Calculated properties

compound & case & functional & remark & classical (Franck-Condon) emission energy for radiative electron capture at charge 0 [eV] & vertical electron photoionization energy of the defect in charge state -1 [eV] & E$_{em}$^vert (h⁺ capture, initial q = -1) [eV] & vertical excitation energy from the VBM to the defect level, initial charge state 0 [eV] \\
\hline
zinc-blende Si$_{0.5}$Ge$_{0.5}$ & B incorporated on the Ge sublattice neighboring a vacancy on the Ge sublattice, an ordered alloy, net spin 1 μB at charge 0 and 0 μB at charge -1 & HISS & the same atoms are lower as another defect; the spin is unsure; a lower electronic state was found; such values missed their lab check & 0.34 & 0.96 & 0.40 & 1.01 \\